DFT results

DFT (r2SCAN) gives an O atom (bonded to 2 In and 2 Zn at 1.87 to 2.30 Å) in amorphous InGaZnO4 (defect-free, quenched sample 8) (remark: such values missed their lab check; a learned potential made the glass) a quadrupole coupling C_Q of ¹⁷O of -2.57 MHz and a field-gradient asymmetry η of 0.57.